Simulation summary

Crystal & Symmetry & Case & Theory & Result \\
\hline
V3C & Cmcm & - & r2SCAN & elongation of the equilibrium shape 1.01; flatness of the equilibrium shape 1.21; share of the equilibrium shape on its main form of face 15 %; mean surface energy of the equilibrium shape 3.02 J/m²; formation energy of a 5 nm particle -0.148 eV per atom; sphericity of the equilibrium shape 0.96 \\
ordered Sr$_{0.5}$Ca$_{0.5}$AlSiN$_{3}$ & P1 & (011)-oriented surface & r2SCAN & surface energy 1.8 J/m2 \\
thallium tantalum sulfide TlTaS$_{3}$ & Pnma & - & r2SCAN+rVV10 & density 6.96 g/cm³; energy above competing phases -36 meV/atom; cohesive energy 4.94 eV/atom \\
Sc$_{2}$Se$_{2}$S & C2/m & (010)-oriented surface & r2SCAN & surface energy 0.5 J/m2 \\
thortveitite-type manganese pyrovanadate & - & - & r2SCAN+U & energy of the cheapest swap of two unlike atoms 1.75 eV \\
calcium lanthanum cobalt oxide CaLa$_{2}$CoO$_{6}$ & R$\bar{3}$ & start: r²SCAN & spin-polarised G₀W₀@r2SCAN (with r2SCAN+U's spin-orbit coupling added) & band gap by G0W0 from r2SCAN with spin-orbit coupling 1.53 eV; splitting of the conduction edge between the spins by G0W0 from r2SCAN with spin-orbit coupling 1.13 eV; margin from the conduction edge up to the lowest empty d level by G0W0 from r2SCAN with spin-orbit coupling 0.00 eV \\
FeNbO4 & C2/m & - & r2SCAN+rVV10 & formation energy -2.4 eV/atom \\
HfZr2N & C2221 & - & r2SCAN & density 8.64 g/cm³; energy above competing phases 2 meV/atom; cohesive energy 6.68 eV/atom; states at Fermi level 0.34 per eV per atom \\
potassium mercury oxide K$_{2}$HgO$_{2}$ & I4/mmm & neutral O vacancy (V$_\text{O}$), O-rich & r2SCAN & formation energy 2.4 eV \\
(100) LiNO2·H2O surface & P21/c, No. 14 & - & r2SCAN+rVV10 & semilocal electron affinity 3.31 eV; semilocal ionisation energy 6.53 eV \\
N$_{8}$O$_{16}$NbSb$_{7}$F$_{48}$ & Immm & - & HSE06 & theoretical band gap with spin-orbit coupling 5.74 eV \\
Bi14O20(SO4) & Cm & Pb on Bi's site & the study of a defect (r2SCAN, against HSE06's band edges) & defect's formation energy in mid-gap, under the growth that favours it 0.06 eV \\
NaCuO & I4/mmm & - & HSE06 & theoretical least direct gap 2.82 eV \\
platinum nickel germanide Pt$_{2}$NiGe & Fmmm & (111)-oriented surface & the study of adsorption in BEEF-vdW (on RPBE's structures) & spread of the adsorption energy of O over BEEF-vdW's ensemble 0.32 eV; spread of the adsorption energy of CO over BEEF-vdW's ensemble 0.18 eV; spread of the adsorption energy of O less that of CO over BEEF-vdW's ensemble 0.41 eV \\
thiospinel zinc thiochromite & - & - & r2SCAN & magnetisation with spins free to turn 0.00 T; lead of the lowest order, collinear or not, over parallel spins 1 meV per magnetic atom \\
HgAl4P4Se & R3m & - & r2SCAN+rVV10 & density 3.91 g/cm³; energy above competing phases 33 meV/atom; cohesive energy 3.88 eV/atom \\